Computed values

At the r2SCAN level, the CsCl-type NiAl(110) / 6.9 S atoms per nm² / CsCl-type NiAl(110) junction (listed from the bottom up, close-packed rows parallel) (remark: an idealized interface) shows a mean Bader charge of the interlayer's S atoms of -1.24 e, a shortest S-Al distance of 2.34 Å and a shortest S-Ni distance of 2.20 Å.